Computed values

- chalcopyrite silver gallium disulfide, r2SCAN-optimized structure: HSE06 computed band gap 2.25 eV; vs measured: band gap = 2.75 eV (298 K)